Compound  Symmetry  Case  Functional  E_form [eV/atom]  measured
titanium(IV) carbonate  #14  spin polarization neglected  r2SCAN meta-GGA  -1.98  -
zinc pertechnetate  #164  -  rev-vdW-DF2  -1.50  -
RbK3(TeO3)2  P-3  -  r2SCAN meta-GGA  -1.64  -
full-Heusler Fe₂VAl  -  -  DFT (PBEsol)  -0.45  -
ZnO  F-43m  -  r2SCAN meta-GGA  -1.63  ZnO (hexagonal, P63mc): formation enthalpy -348 kJ/mol (293 K)
AsSeS₅  #1  -  r2SCAN+rVV10  0.02  -
Ca₂Zn₁₅Ga₂  #166  -  r2SCAN meta-GGA  -0.21  -
Cs16Ag8YSc7Br48  Fm-3m  -  HSEsol  -1.71  -
Ti5ON4  Immm  -  r2SCAN meta-GGA  -2.08  -
LaCu₃O₄  #223  -  r2SCAN meta-GGA  -1.58  -
Mg5Rh14B10  Fmmm  -  r2SCAN meta-GGA  -0.50  -
Y₂Co₂In  #71  -  r2SCAN meta-GGA  -0.25  -